Computed values

* CaAg$_{2}$PuS$_{4}$ (I$\bar{4}$m2): r2SCAN average volume per atom 22 Å3/atom